At the r²SCAN level, Fe₇Ni₅ (space group No. 123) shows a density of 8.39 g/cc, a ΔE vs. competing phases of 14 meV atom⁻¹, a cohesive energy of 4.74 eV/atom and a density of states at the Fermi energy of 0.64 per eV per atom.